Simulation summary

formula	symmetry	theory	remark	result
Y2URu2	Pbam	r2SCAN	the magnetic order is undecided	maximum local magnetic moment 0.61 μ_B; magnetic polarization J 0.12 T; absolute value of the spin polarization at E_F 14 %
Be₂KCsO₃	C2/m, no. 12	r2SCAN	-	net magnetization 0.00 μB/atom